Calculated properties

A Fe_Ge center in Co2GeMn (Fm-3m) (1 in 8) was studied in r²SCAN, where its unit-cell edge length a equals 5.686 Å, its average distance from the impurity site to the 8 nearest atoms equals 2.440 Å and its relative change in volume per atom equals 0.015 %.